Crystal; Space group; Case; Functional; Remark; Result
C-type Y2O3; -; Zn_Y defect, on the Y site with 6 O neighbours at a mean 2.28 Å, net spin 0 μB at charge -1 and 1 μB at charge -2; DD-r2SCAN; "it has rearranged away from the named sites; one charge is never the lowest (negative U); one vibration describes it poorly; from an extrapolated curve; such values missed their lab check"; Huang–Rhys factor on the q = -2 potential energy surface, starting from the q = -1 structure 72
baddeleyite-type HfO2; -; H_i–Si_Hf center, net spin 0 μB at charge +1 and 1 μB at charge 0; HISS; "one charge is never the lowest (negative U); one vibration describes it poorly; such values missed their lab check"; "Huang–Rhys factor on the q = +1 potential energy surface, starting from the q = 0 structure 55; energy of the effective phonon mode at charge +1, 1D configuration coordinate for the +1/0 transition 58 meV; energy of the effective phonon mode at charge 0, 1D configuration coordinate for the +1/0 transition 31 meV"
monoclinic ZrO2; P21/c; Tc on Zr's site, net spin 2 μB at charge -3 and 1 μB at charge -4, in a metastable form at charge -3; DFT-r2SCAN; "one charge is never the lowest (negative U); one vibration describes it poorly; from an extrapolated curve; such values missed their lab check"; Huang–Rhys factor on the q = -4 potential energy surface, starting from the q = -3 structure 50
wurtzite GaN; P63mc; interstitial F next to interstitial H, net spin 0 μB at charge +2 and 1 μB at charge +1; DD-r2SCAN; "the same atoms are lower as another defect; it has rearranged away from the named sites; one vibration describes it poorly; from an extrapolated curve; such values missed their lab check"; "Huang–Rhys factor on the q = +2 potential energy surface, starting from the q = +1 structure 55; Huang–Rhys factor on the q = +1 potential energy surface, starting from the q = +2 structure 130"
4H-SiC; P63mc, No. 186; Si_C–Mg_Si center, on the quasi-cubic site of C and the quasi-cubic site of Si, net spin 1 μB at charge +3 and 2 μB at charge +2; HISS; "it has rearranged away from the named sites; one charge is never the lowest (negative U); one vibration describes it poorly; such values missed their lab check"; "Huang–Rhys factor on the q = +3 potential energy surface, starting from the q = +2 structure 22; energy of the effective phonon mode at charge +3, 1D configuration coordinate for the +3/+2 transition 22 meV; Huang–Rhys factor on the q = +2 potential energy surface, starting from the q = +3 structure 29; energy of the effective phonon mode at charge +2, 1D configuration coordinate for the +3/+2 transition 25 meV; emission bandwidth at 0 K for electron capture by a center of charge +3 0.30 eV; luminescence band width at 0 K for capture of a hole by the defect with charge +2 0.28 eV"
rutile SnO2; -; S_O defect, net spin 0 μB at charge +6 and 1 μB at charge +5, in a metastable form at charge +5; DFT-HSE06; "it has rearranged away from the named sites; one charge is never the lowest (negative U); the same atoms are lower as another defect; an unsure charge correction; one vibration describes it poorly; from an extrapolated curve; such values missed their lab check"; Huang–Rhys factor on the q = +5 potential energy surface, starting from the q = +6 structure 86
wurtzite ZnO; P63mc; N on O's site next to a vacancy of Zn, net spin 1 μB at charge +2 and 2 μB at charge +1; DD-r2SCAN; "one charge is never the lowest (negative U); the same atoms are lower as another defect; it has rearranged away from the named sites; one vibration describes it poorly; from an extrapolated curve; such values missed their lab check"; "Huang–Rhys factor on the q = +2 potential energy surface, starting from the q = +1 structure 46; Huang–Rhys factor on the q = +1 potential energy surface, starting from the q = +2 structure 150"
ZrHfO4; Pc, No. 7; N_O defect, on the O site with 2 Hf + 1 Zr neighbours at a mean 2.11 Å, net spin 0 μB at charge +1 and 1 μB at charge 0; HISS; "a lower electronic state was found; one charge is never the lowest (negative U); one vibration describes it poorly; such values missed their lab check"; "Huang–Rhys factor on the q = +1 potential energy surface, starting from the q = 0 structure 38; energy of the effective phonon mode at charge +1, 1D configuration coordinate for the +1/0 transition 63 meV; energy of the effective phonon mode at charge 0, 1D configuration coordinate for the +1/0 transition 39 meV"